formula  method  result
tetragonal MgF₂(110)/orthorhombic Zn₂SnO₄(100) [spinel (110)] junction, lattice match 2  r2SCAN+rVV10  interfacial work of separation 0.951 J m⁻²; minimum atom–atom distance between film and substrate 2.01 Å; interface dipole (ID) 0.254 eV
monoclinic BiSe₂(10-1)/monoclinic Te₂O₅(10-1) junction  r2SCAN+rVV10  interfacial work of separation 0.851 J m⁻²; minimum atom–atom distance between film and substrate 1.81 Å; interface dipole (ID) -0.409 eV
hexagonal Ru(0001)/orthorhombic PtSi(100) junction  r2SCAN+rVV10  interfacial work of separation 4.06 J m⁻²; minimum atom–atom distance between film and substrate 2.27 Å; ΔΦ (Ru relative to PtSi) 0.0267 eV
Pnma NaMgF3(001) on Fm-3m CaF2(110)  r2SCAN+rVV10  interfacial work of separation 0.773 J m⁻²; minimum atom–atom distance between film and substrate 2.25 Å; interface dipole (ID) 0.210 eV